Computed values

crystal, symmetry, system, method, remark, result
sinoite (Si2N2O), -, "diffusion of interstitial Ru, path: the lowest for long-range travel along one line, charge +1", DFT-HSE06, a rival form or path lies close; the supercell may bias an open shell's anisotropy; not checked against measurements, slope of migration energy vs. tensile biaxial strain in the (001) plane -105 meV/%; strain derivative of the migration barrier for uniaxial stress along [100] (tensile strain positive) 2 meV/%
4H-SiC, "P6_3mc, hexagonal", "diffusion of interstitial Mo, path: the lowest for long-range travel within one plane, charge +1", DFT-r2SCAN, a rival form or path lies close; the supercell may bias an open shell's anisotropy; not checked against measurements, "slope of migration energy vs. tensile biaxial strain in the (001) plane -11 meV/%; (∂E_m/∂ε)_min over orientations, uniaxial stress along [100], tension positive -57 meV/%; upper limit over orientations of the slope of hopping barrier versus tensile strain, uniaxial loading along [100] 53 meV/%"
monoclinic HfO2, P21/c, "Mn migration by the interstitial mechanism, path: the lowest for long-range travel along one line, charge +2", DFT-r2SCAN, a change of spin could lower the barrier; the supercell may bias an open shell's anisotropy; not checked against measurements, slope of migration energy vs. tensile biaxial strain in the (001) plane 14 meV/%; strain derivative of the migration barrier for uniaxial stress along [100] (tensile strain positive) -44 meV/%